At the DFT-r2SCAN level, a C dangling bond (backed by three Si) near the interface of SiO2 on 4H-SiC(11-20) (0.9 Å into the 4H-SiC from interface 2) (remark: one site in one model; the same calculation in HSE06 failed its lab check) shows a transition level above valence band of 4H-SiC (0/-1) of 1.57 eV.